First-principles data

- TiSn2S6 [C2/m], sheet, 1 layer: r2SCAN+D3(BJ) VBM depth below vacuum 6.7 eV
- Sc2InN3 (scandium indium nitride), film with its surfaces parallel to the (001) planes, approx. thickness: 10 Å, orientation: {110} (parent cubic basis), substitution: Al for outermost Sc: DFT-PBE VBM depth below vacuum 4.8 eV
- antifluorite dipotassium monosulfide (111), 12.9-Å-thick slab: DFT-r2SCAN VBM depth below vacuum 3.3 eV
- SiGe (010) [Imm2, no. 44], hydrogen-terminated film, 3.9 Å thick: DFT-PBE VBM depth below vacuum 5.0 eV
- stishovite (silicon(IV) oxide), (001) slab, 6.7-Å-thick slab: HSE06@PBE VBM depth below vacuum 8.3 eV; vs observed: SiO2 (amorphous): ionisation energy = 9.4 eV
- GeP [C2/m], sheet, 2 layers: optB86b-vdW VBM depth below vacuum 5.1 eV
- Sc2TiSiO7 (010) [Cm, no. 8], 13.0-Å-thick slab: DFT-PBE VBM depth below vacuum 6.2 eV
- SrCaSTe (11-20) [R3m, no. 160], 4.4-Å-thick slab: DFT-PBE VBM depth below vacuum 4.8 eV